{"formula": "P6/mmm ZrB₂(10-11) on a P2/c ScNbO₄(010) substrate", "xc": "r2SCAN+rVV10 with HSE06 band edges", "remark": "this method failed a lab check: a barrier's change between two metals on one substrate", "n-SBH [eV]": 1.07, "p-SBH [eV]": 4.06}
{"formula": "1L α-In₂Se₃ (octahedral In down)/PtTe", "xc": "r2SCAN+rVV10 with HSE06 band edges", "remark": "this method failed a lab check: a barrier's change between two contacts, against spectra", "n-SBH [eV]": -0.196, "p-SBH [eV]": 1.73}
{"formula": "W(110) on ZnGa2O4(001) (spinel structure)", "xc": "r2SCAN+rVV10 with HSE06 band edges", "n-SBH [eV]": 0.809}
{"formula": "Im-3m Ta(110) on I4/mmm Tb2O2Te(101)", "xc": "r2SCAN+rVV10 with HSE06 band edges", "remark": "this method failed a lab check: a barrier's change between two metals on one substrate; 4f levels left out", "n-SBH [eV]": -0.0743, "p-SBH [eV]": 1.84}
{"formula": "1L SnSe/Pd(110)", "xc": "r2SCAN+rVV10 with HSE06 band edges", "remark": "the sheet didn't stay whole; this method failed a lab check: a barrier's change between two contacts, against spectra", "n-SBH [eV]": 0.828, "p-SBH [eV]": 0.717}
{"formula": "Pm-3m TmIn₃(111) on a R-3m CuAlO₂(11-20) substrate, coincidence cell 3", "xc": "r2SCAN+rVV10 with HSE06 band edges", "remark": "this method failed a lab check: a barrier's change between two metals on one substrate; 4f levels left out", "n-SBH [eV]": 1.53, "p-SBH [eV]": 1.97}
{"formula": "Sb on CdZnTe2(001)", "xc": "r2SCAN with HSE06 band edges", "remark": "this method failed a lab check: a barrier's change between two contacts on one III–V crystal; this method failed a lab check: a barrier's change between two nitrides or other such compounds on Si or Ge", "n-SBH [eV]": 1.17, "p-SBH [eV]": 0.310}
{"formula": "film of Hf on BAs(110)", "xc": "r2SCAN with HSE06 band edges", "remark": "this method failed a lab check: a barrier's change between two contacts on one III–V crystal; this method failed a lab check: a barrier's change between two nitrides or other such compounds on Si or Ge", "n-SBH [eV]": 1.08, "p-SBH [eV]": 0.679}
{"formula": "film of NbSi₂ on InGaP₂(110)", "xc": "r2SCAN with HSE06 band edges", "remark": "this method failed a lab check: a barrier's change between two contacts on one III–V crystal; this method failed a lab check: a barrier's change between two nitrides or other such compounds on Si or Ge", "n-SBH [eV]": 0.850, "p-SBH [eV]": 0.884}
{"formula": "Sn(100)/AlF₃(11−20) interface", "xc": "r2SCAN+rVV10 with HSE06 band edges", "n-SBH [eV]": 1.91}
{"formula": "film of HfSi on BAs(001)", "xc": "r2SCAN with HSE06 band edges", "remark": "this method failed a lab check: a barrier's change between two contacts on one III–V crystal; this method failed a lab check: a barrier's change between two nitrides or other such compounds on Si or Ge", "n-SBH [eV]": 1.18, "p-SBH [eV]": 0.586}
{"formula": "Pm-3m LuPd(110) on a C2/m Lu₂Si₂O₇(010) substrate, coincidence cell 4", "xc": "r2SCAN+rVV10 with HSE06 band edges", "remark": "this method failed a lab check: a barrier's change between two metals on one substrate", "n-SBH [eV]": 1.81, "p-SBH [eV]": 4.91}
{"formula": "P4/mbm Hf₃Ge₂(111) on a Pmn2₁ Cu₂ZnSiS₄(110) substrate", "xc": "r2SCAN+rVV10 with HSE06 band edges", "remark": "this method failed a lab check: a barrier's change between two metals on one substrate", "n-SBH [eV]": 1.53, "p-SBH [eV]": 1.17}
{"formula": "Pm-3m ScAl₃(110) on a Cc Cu₂GeSe₃(010) substrate", "xc": "r2SCAN+rVV10 with HSE06 band edges", "remark": "this method failed a lab check: a barrier's change between two metals on one substrate", "n-SBH [eV]": 0.0255, "p-SBH [eV]": 0.458}
{"formula": "film of NiAl on InP(110)", "xc": "r2SCAN with HSE06 band edges", "remark": "this method failed a lab check: a barrier's change between two contacts on one III–V crystal; this method failed a lab check: a barrier's change between two nitrides or other such compounds on Si or Ge", "n-SBH [eV]": 0.197, "p-SBH [eV]": 1.14}
{"formula": "Fm-3m Ag(111) on a Pnma CaH₂(100) substrate", "xc": "r2SCAN+rVV10 with HSE06 band edges", "remark": "this method failed a lab check: a barrier's change between two metals on one substrate", "n-SBH [eV]": 1.39, "p-SBH [eV]": 2.74}
{"formula": "Pt(001)/Si-ended La₂SiO₅(010) interface", "xc": "r2SCAN+rVV10 with HSE06 band edges", "n-SBH [eV]": 3.05}
{"formula": "amorphous Al0.9Tm0.1O1.5 on GaN", "xc": "r2SCAN with hybrid band edges", "remark": "a learned potential made the glass; this method failed a lab check: barrier for electrons; 4f levels left out", "conduction band offset (Al₀.₉Tm₀.₁O₁.₅ minus GaN) [eV]": 2.50}
{"formula": "P4₂/mnm MoO₂(001) on a P2/c ScTaO₄(010) substrate", "xc": "r2SCAN+rVV10 with HSE06 band edges", "remark": "this method failed a lab check: a barrier's change between two metals on one substrate", "n-SBH [eV]": 2.00, "p-SBH [eV]": 3.80}
{"formula": "Pm-3m TiRu(110) on a R-3m RbDyO₂(10-14) substrate, coincidence cell 2", "xc": "r2SCAN+rVV10 with HSE06 band edges", "remark": "this method failed a lab check: a barrier's change between two metals on one substrate; 4f levels left out", "n-SBH [eV]": 1.23, "p-SBH [eV]": 3.81}
{"formula": "P63/mmc Mg(0001) on P63/mmc CaIn2P2(10-10), fit 2", "xc": "r2SCAN+rVV10 with HSE06 band edges", "remark": "this method failed a lab check: a barrier's change between two metals on one substrate", "n-SBH [eV]": 1.41, "p-SBH [eV]": -0.273}
{"formula": "film of CoSi on CdS(10-10)", "xc": "r2SCAN with HSE06 band edges", "remark": "this method failed a lab check: a barrier's change between two contacts on one III–V crystal; this method failed a lab check: a barrier's change between two nitrides or other such compounds on Si or Ge", "n-SBH [eV]": 0.450, "p-SBH [eV]": 1.71}
{"formula": "Fm-3m Cu(110) on Cmc21 BaZnF4(010)", "xc": "r2SCAN+rVV10 with HSE06 band edges", "remark": "this method failed a lab check: a barrier's change between two metals on one substrate", "n-SBH [eV]": 1.61, "p-SBH [eV]": 5.56}
{"formula": "Pm-3m FeRh(100) on an I4/mmm CaO₂(001) substrate", "xc": "r2SCAN+rVV10 with HSE06 band edges", "remark": "this method failed a lab check: a barrier's change between two metals on one substrate", "n-SBH [eV]": 3.99, "p-SBH [eV]": 1.12}
{"formula": "P6₃/mmc Re(0001) on a P2₁3 RuSi(100) substrate", "xc": "r2SCAN+rVV10 with HSE06 band edges", "remark": "this method failed a lab check: a barrier's change between two metals on one substrate", "n-SBH [eV]": 0.429, "p-SBH [eV]": 0.267}
{"formula": "Fm-3m Au(111) on a P3₁21 BaZnO₂(0001) substrate", "xc": "r2SCAN+rVV10 with HSE06 band edges", "remark": "this method failed a lab check: a barrier's change between two metals on one substrate", "n-SBH [eV]": 2.40, "p-SBH [eV]": 1.58}
{"formula": "Fm-3m Ag(111) on a P4₃2₁2 SiO₂(100) substrate", "experimental value": "Ag on SiO2: Schottky barrier for electrons = 4.2 eV (metal Fermi level to SiO2 conduction band edge, MOS structure)", "xc": "r2SCAN+rVV10 with HSE06 band edges", "remark": "this method failed a lab check: a barrier's change between two metals on one substrate", "n-SBH [eV]": 4.20, "p-SBH [eV]": 3.39}
{"formula": "Fm-3m Al(110) on a P-42₁m BaS₃(101) substrate", "xc": "r2SCAN+rVV10 with HSE06 band edges", "remark": "this method failed a lab check: a barrier's change between two metals on one substrate", "n-SBH [eV]": 1.30, "p-SBH [eV]": 1.15}
{"formula": "Pb(111) on SiO2(0001) (quartz structure)", "xc": "r2SCAN+rVV10 with HSE06 band edges", "n-SBH [eV]": 1.98}
{"formula": "Fm-3m TiC(100) on a F-43m AgI(110) substrate, coincidence cell 2", "xc": "r2SCAN+rVV10 with HSE06 band edges", "remark": "this method failed a lab check: a barrier's change between two metals on one substrate", "n-SBH [eV]": 1.54, "p-SBH [eV]": 0.735}
{"formula": "Cmcm ZrSi₂(010) on a Fm-3m Rb₂PbCl₆(100) substrate", "xc": "r2SCAN+rVV10 with HSE06 band edges", "remark": "this method failed a lab check: a barrier's change between two metals on one substrate", "n-SBH [eV]": 0.384, "p-SBH [eV]": 1.89}
{"formula": "1L MoTe₂/TiC(100)", "xc": "r2SCAN+rVV10 with HSE06 band edges", "remark": "this method failed a lab check: a barrier's change between two contacts, against spectra", "n-SBH [eV]": 0.578, "p-SBH [eV]": 0.798}